Q: What does derived from perturbation theory for the dielectric response (r2SCAN) give for orthorhombic Bi2TiO5 (space group No. 36)?
A: The largest principal refractive index is 2.29 and the maximum principal-axis Born charge Z* for Ti is 5.30 e.